Computed values

Crystal  System  Method  Remark  Surface stress along the cell's 5.04 Å edge (positive if tensile) [N/m]  Surface stress perpendicular to the cell's 5.04 Å edge (positive if tensile) [N/m]  Magnitude of the shear surface stress along the cell's 5.04 Å edge [N/m]
free-standing HfO2 slab (parent phase: tetragonal P42/nmc, orientation: (001), cation layers: 2)  2 adsorbed H2O per face per 25 Å² surface unit cell, indices based on a 3.6 × 3.6 × 5.2 Å unit cell  r²SCAN+rVV10  not checked against measurements; it may have no barrier to the lower form; only metastable  -2.07  -0.73  0.94